Simulation summary

- a-InGaZnO$_4$ obtained at a quenching rate of 270 K ps⁻¹, O atom (bonded to 1 In, 1 Ga and 1 Zn at 1.82 to 2.11 Å), defect-free, melt-quenched sample 7: HSE06 on r2SCAN geometries (remark: such values missed their lab check; a learned potential made the glass) quadrupole coupling C_Q of ¹⁷O 4.12 MHz